Calculated properties

| Crystal | Symmetry | Method | Remark | Highest optical phonon frequency at Γ [cm-1] |
|---|---|---|---|---|
| Mg<sub>4</sub>SnS<sub>2</sub>Se<sub>3</sub> | R-3m, #166 | PET-OMat-S (machine-learned potential) | without LO-TO splitting | 328 |
| Cr<sub>3</sub>BP | Cmcm, #63 | SevenNet-0 (machine-learned potential) | doubtful: it relaxed to a cell whose proportions differ from the given one's by over 8%; without LO-TO splitting | 640 |